{"compound": "MnTa", "system": "(110) slab, about 13 Å thick, with Ru for the outermost Mn", "method": "HSE12", "theoretical E_g [eV]": 0.00}
{"compound": "RuHfPb₂O₆", "space_group": "I4/m", "method": "TM", "total magnetic moment per atom [μB/atom]": 0.20}
{"compound": "(001)-oriented InCa₃N₃ surface", "space_group": "Cmcm", "system": "12.5 Å film", "method": "DFT (r2SCAN)", "ionization energy [eV]": 3.60}
{"compound": "(112̄0)-oriented CaAl2Si2-type Mg₂BaAs₂ surface", "system": "8.9 Å film", "method": "hybrid DFT (HSE06)", "ionization energy [eV]": 4.41}
{"compound": "Al₅AuIrLa", "space_group": "Imm2", "system": "V(Au)⁰, 32-atom cell", "method": "DFT (r2SCAN)", "near-Fermi-level density of states (DOS, window half-width ≈ 0.4 eV) [states/eV per atom]": 0.343}
{"compound": "ordered Ba₀.₅Ca₀.₅Au₅", "space_group": "Pmmm", "method": "DFT (LDA)", "near-Fermi-level density of states (DOS, window half-width ≈ 0.4 eV) [states/eV per atom]": 0.365}
{"compound": "(100)-oriented VTi₂O₆ surface", "space_group": "Pnnm", "system": "9.3 Å film", "method": "PBEsol+DMFT", "remark": "doubtful: the cells may differ in a second way, such as a distortion that only some of them made, so their differences needn't come from the stated change", "largest persistent d-electron local moment in the paramagnet [μB]": 1.870, "largest unscreened (instantaneous) d-shell local moment [μB]": 2.147}
{"compound": "HfV", "space_group": "Pm-3m", "method": "MN15-L", "total magnetic moment per atom [μB/atom]": 1.51}
{"compound": "GeAs₂Te₄", "space_group": "R3̄m", "system": "Ir(Ge), 1 in 4", "method": "r2SCAN+rVV10", "lattice parameter along the a axis [Å]": 4.076, "lattice constant c [Å]": 39.95, "mean dopant–neighbour distance over the 6 closest atoms [Å]": 2.692, "volume change per atom [%]": -1.405}
{"compound": "(001)-oriented FeSbTe surface", "space_group": "P2₁/c", "system": "11.7 Å film", "method": "DFT (PBEsol)", "remark": "doubtful: the cells may be in different spin or electronic states, so their differences needn't come from the stated change", "surface energy [J m⁻²]": 0.96}
{"compound": "HfS₂", "system": "N(S) in a sheet, 1 in 24", "method": "DFT (PBEsol)", "remark": "doubtful", "work function φ [eV]": 6.57}
{"compound": "(110)-oriented Al₅CoMn₄ surface", "space_group": "P4/mmm", "system": "7.8 Å film", "method": "r2SCAN+rVV10", "remark": "doubtful: it includes the strain energy of another functional's geometry", "surface energy [J m⁻²]": 2.04}
{"compound": "Ba2AuGa3Al4", "space_group": "P-4m2", "system": "La substituting for Ba, 1 in 8", "method": "hybrid DFT (HSE06)", "substitution energy E_sub [eV]": -0.83}
{"compound": "GaS", "space_group": "C2/m", "system": "V(S)⁰ (site 3 of 3), 36-atom cell, S-rich", "method": "r2SCAN+D4", "formation enthalpy [eV]": 3.15}
{"compound": "InPd₂Y₂", "space_group": "P4/mbm", "method": "DFT (PBEsol)", "mean atomic volume [A^3/atom]": 21.3}
{"compound": "Mg2AgO6I", "space_group": "R3", "system": "neutral Mg interstitial, 40-atom cell", "method": "hybrid DFT (HSE06)", "theoretical HOMO-LUMO gap [eV]": 1.792}
{"compound": "vacancy-ordered double perovskite Rb2ZrCl6", "space_group": "Fm-3m", "method": "BEEF-vdW", "remark": "doubtful: it includes the strain energy of another functional's geometry", "formation enthalpy [eV per atom]": -2.15}
{"compound": "(100)-oriented Lu₂MgGe₂ surface", "space_group": "P4/mbm", "system": "7.1 Å film", "method": "DFT (PBEsol)", "remark": "doubtful", "near-Fermi-level density of states (DOS, window half-width ≈ 0.2 eV) [states/eV per atom]": 0.423}
{"compound": "(112̄0)-oriented CuLaMgP₂ surface", "space_group": "P3m1", "system": "8.2 Å film", "method": "mBEEF", "electron affinity [eV]": 2.82}
{"compound": "Nb₃CoS₆", "space_group": "P6₃22", "system": "Sn(Co), 1 in 4", "method": "r2SCAN+rVV10", "near-Fermi-level density of states (DOS, window half-width ≈ 0.4 eV) [states/eV per atom]": 0.364}
{"compound": "IrMgSrGe₂", "space_group": "I4̄m2", "system": "Pb(Ge), 1 in 10", "method": "HISS", "near-Fermi-level density of states (DOS, window half-width ≈ 0.4 eV) [states/eV per atom]": 0.429}
{"compound": "Rh₂RuTa", "space_group": "P4/mmm", "system": "Ru(Ta)⁰, 32-atom cell, from the pure elements", "method": "SevenNet-0 (machine-learned potential)", "formation enthalpy [eV]": 2.40}
{"compound": "Cd5Zn3S7Te", "space_group": "Cm", "method": "hybrid DFT (HSE06)", "theoretical maximum bandgap in the neighbourhood of the Fermi energy [eV]": 2.012, "theoretical HOMO-LUMO gap [eV]": 2.012}
{"compound": "(100)-oriented ordered CdS₀.₅Se₀.₅ surface", "space_group": "Pmmn", "system": "5.8 Å film", "method": "r2SCAN+D3(BJ)-ATM", "surface energy [J m⁻²]": 0.93}
{"compound": "Pt₂ZrSe₅Te", "space_group": "Cm", "system": "two-dimensional structure, 2 layers", "method": "r2SCAN+D3(BJ)", "hole effective mass (harmonic mean over directions) [mₑ]": 1.374}
{"compound": "Al₅Ag₃", "space_group": "P2/m", "method": "MS-PBEl", "near-Fermi-level density of states (DOS, window half-width ≈ 0.4 eV) [states/eV per atom]": 0.302}
{"compound": "Cu₄Ag", "space_group": "C2/m", "system": "Mn(Cu), 1 in 24", "method": "DFT (r2SCAN)", "lattice parameter along the a axis [Å]": 8.261, "unit cell dimension b [Å]": 3.717, "lattice constant c [Å]": 5.867, "mean dopant–neighbour distance over the 12 closest atoms [Å]": 2.649, "volume change per atom [%]": 1.014}
{"compound": "GaPd₂SrSi", "space_group": "P4/nmm", "system": "V(Pd)⁰ (4-fold site), 40-atom cell, from the pure elements", "method": "DFT (PBEsol)", "formation enthalpy [eV]": 2.12}
{"compound": "RbEuS2", "space_group": "R-3m", "system": "P substituting for S, 1 in 14", "method": "DFT (PBEsol)", "near-Fermi-level density of states (DOS, window half-width ≈ 0.4 eV) [states/eV per atom]": 1.378, "spin polarization near the Fermi level [%]": 93.57, "total spin moment m_s of the cell [μB]": 41, "largest local magnetic moment (spin contribution) [μB]": 6.365}
{"compound": "HgK₂Cs₂As₂", "space_group": "R3̄m", "system": "V(Cs)⁰, 28-atom cell", "method": "DFT (PBEsol)", "remark": "doubtful", "total spin moment m_s of the cell [μB]": 0.095, "largest local magnetic moment (spin contribution) [μB]": 0.006}
{"compound": "(112̄0)-oriented CoIr surface", "space_group": "P6̄m2", "system": "4.0 Å film", "method": "hybrid DFT (HSE06)", "remark": "doubtful: it includes the strain energy of another functional's geometry", "surface energy [J m⁻²]": 2.29}
{"compound": "ordered Pb₄CdTe₀.₅S₁.₅Se₃", "space_group": "Pm", "method": "GAM", "hole effective mass (harmonic mean over directions) [mₑ]": 0.270}